At the ωB97M-V/SMD//B3LYP-D4 level, aqueous Si–O hydrolysis (cluster: Si(OH)2F-OSi(OH)3, model for: SiO2, reagent: H2O, assisting species: NH3) (1 M etchant, 3 more waters treated explicitly, associative channel) (remark: this method missed its lab check) shows a ΔG of the product complex vs. separated reactants (25 °C) of 20.9 kJ/mol.
At the r2SCAN+rVV10 level, S-substitutional In in freestanding ML 2H-WS2 (remark: a lower bound, as the guest's own compounds aren't counted; not checked against measurements) shows an E_f(q = 0), W-rich, μ_In = μ(solid In) of 2.15 eV and an E_f(q = 0), S-rich, μ_In = μ(solid In) of 3.42 eV.
According to r²SCAN, the H–In complex (H_{i}–In_{Ga}) in GaN (charge +1, Cs symmetry, local vibrational mode: the 3rd highest of 6, a bend or wag of H across its bond to N) has a harmonic vibrational wavenumber of 892 cm-1.
At the CCSD(T)//ωB97X-D3(BJ) level, the gas-phase dissociative electron attachment e⁻ + GaMeBr2 → GaMeBr⁻ + Br (remark: not checked against measurements) shows a thermodynamic threshold (T = 0 K) of 1.76 eV.
According to rev-vdW-DF2, an adlayer of bromine atoms on the Si/Ti-terminated (131) facet of TiSi2 in the C54 structure (unit cell with a < b < c) (simulation cell of 1.11 nm² in the surface plane) has a work function of the adsorbate-covered surface at 0.9 per nm² of 4.90 eV, a layer-averaged Bader charge of the adsorbates at a surface density of 0.9 nm⁻² of -0.55 e, a work function of the adsorbate-covered surface at 1.8 per nm² of 5.29 eV, a layer-averaged Bader charge of the adsorbates at a surface density of 1.8 nm⁻² of -0.52 e, a work function of the adsorbate-covered surface at 2.7 per nm² of 5.59 eV and a layer-averaged Bader charge of the adsorbates at a surface density of 2.7 nm⁻² of -0.50 e.
At the r2SCAN+rVV10 level, an otherwise bare amorphous HfO2 slab carrying 0.8 adsorbed HBr per nm² (lateral cell area of 1.20 nm²) (remark: one patch of a glass that a learned potential made) shows a valence band maximum of the slab's upper half relative to vacuum of -6.99 eV and an E_LUMO − E_vac for the upper half of the slab of -2.81 eV.
According to rev-vdW-DF2//r2SCAN+rVV10, the reaction O-[C3H9Si]* + MoCl5 → O-MoCl4* + [C3H9Si]Cl at a full inhibitor layer of (dimethylamino)trimethylsilane (bound by SiMe3(NMe2) + H* → SiC3H9* + C2H7N; 3.0 per nm²), less one molecule per cell, on hydroxylated monoclinic ZrO2(-111), with 4.5 bridging OH per nm² (1.33 nm² cell) (remark: not checked against measurements; an unconfirmed saddle; other bonds change too) has a transition-state energy relative to the separated reactants of -0.53 eV and a surface reaction barrier starting from the adsorbed state of 1.15 eV.
At the transition-state theory on optB88-vdW//r2SCAN+rVV10 (no better than guessing on published processes) level, the initial uptake of HfCl4 after the inhibitor pentanenitrile (100 Pa; a layer with a one-molecule gap in each cell wherever it stays) on Ru(0001) (clean) vs. a-HfO2 (6.7 OH nm⁻²) (precursor gas at 10 Pa) (remark: r2SCAN+rVV10 missed its lab check on sticking probabilities; first steps on ideal surfaces, not a film's selectivity; one patch of a glass that a learned potential made; this approach missed its lab check on selectivity; uptake on HfO2 may be too high; uptake on Ru(0001) may be too high) shows a log10(R_Ru(0001)/R_HfO2) for uptake at 350 °C of 0.0.
At the transition-state theory on r2SCAN+rVV10 level, the reaction Hf(NMe2)4 → Hf(NMe2)3* + NMe2* (Hf(NMe2)4 = tetrakis(dimethylamido)hafnium) at a full inhibitor layer of butyl(dimethylamino)dimethylsilane (bound by SiMe2(nBu)(NMe2) → SiC8H20N* + ½ H2; 2.0 per nm²), less one molecule per cell, on bare W(110) (1.48 nm² cell, gas at 10 Pa) (remark: not checked against measurements; from a constrained structure, not a true saddle; the top may be a constrained point on the way into the layer; with estimated vibrations) shows an Arrhenius E_a of the reaction from the adsorbed state at 250 °C of 0.20 eV, a log10 of the prefactor of the reaction from the adsorbed state in s⁻¹ at 250 °C of 8.9, a common logarithm of the forward reaction rate coefficient (per second, from the adsorbed state) at 250 °C of 7.0, a log10 of the reverse rate constant in s⁻¹ at 250 °C of 1.9 and a log₁₀ of the forward reaction rate per surface site (s⁻¹) at 250 °C, back reaction ignored of -0.8.
According to DD-RSH-CAM, an Al interstitial (Al_{i}) in 2H-MoSe2 (remark: a lower state may be missing; this method missed its lab check on levels) has a zero-phonon line (ZPL) for electron capture at q = +2 of 1.05 eV, a structural relaxation energy after a defect of charge +2 captures an electron of 0.02 eV, a free-to-bound emission peak (radiative electron capture, initial q = +2) of 1.02 eV and an emission linewidth at 300 K for electron capture by the +2 charge state of 0.08 eV.
At the RPBE level, the CsCl-type RhAl(110) / 8 Cl atoms per nm² / CsCl-type RhAl(110) junction (listed from the bottom up, close-packed rows parallel) (remark: the same calculation in r2SCAN missed its lab check; an idealized interface; a small or negative work is unsure) shows a separation energy per unit area at the weakest plane of -0.10 J/m².
According to r2SCAN+rVV10//rev-vdW-DF2, the dissociation of adsorbed CHCOH into adsorbed CHCO and H on Co(0001) (remark: the same calculation in rev-vdW-DF2 missed its lab check) has a forward barrier E_a,fwd, referenced to the adsorbed reactant of 0.99 eV and an apparent activation energy relative to the gas-phase reactant of -2.47 eV.